{"compound": "SiO2/4H-SiC(11-20) interface", "system": "Si atom (bonded to 3 O at 1.60 to 1.85 Å and 1 C at 1.88 Å; 2.5 Å from the defect's centre; 1.0 Å into the amorphous SiO2 from the interface) at an O vacancy (charge +2; 1.7 Å into the amorphous SiO2 from the interface) in a stack", "method": "r²SCAN ΔSCF on HSE06 geometries", "remark": "atoms' shifts narrowly missed their lab check; one small model of the interface; a bond of the stack has broken; a final state kept from drawing electrons into an empty level; the frozen core made Si's shifts 12% too large in test molecules", "Si 2p chemical shift relative to the same atom in the absence of the defect [eV]": 1.82}